{"formula": "Janus monolayer Ge2STe of SnS type with Ge–S in the top sublayer and Ge–Te in the bottom sublayer", "case": "geometry optimization started from a polar phase", "xc": "LDA", "remark": "not checked against measurements; the polarization's branch is taken from another method; another form is lower than the polar one", "in-plane 2D polarization [pC/m]": 359, "effective charge of a metal atom over its polar displacement [e]": 5.5}
{"formula": "an SnS-type monolayer of SiS", "case": "relaxed from a polar start", "xc": "HSE06 on r2SCAN+rVV10 geometries", "remark": "not checked against measurements; another form is lower than the polar one", "in-plane 2D polarization [pC/m]": 646, "effective charge of a metal atom over its polar displacement [e]": 3.8}